First-principles data

CuAg3Cd2Ge2S2Te6 (space group P1), at 2 GPa
functional: HSE06
theoretical Eg: 0.83 eV

Rb₂LiCdF₆ (space group Fm3̄m), -1% biaxial strain in the (001) plane
functional: optB88-vdW
theoretical Eg: 0.00 eV

Ga₄Al₃PAs₆ (space group R3m), on the lattice of In4Al3PAs6
functional: HSE06
theoretical Eg: 0.88 eV

Ag₃Cu₃Ga₂ (space group Pmmm), on the lattice of Pd3Cu3Ga2
functional: r²SCAN
theoretical Eg: 0.00 eV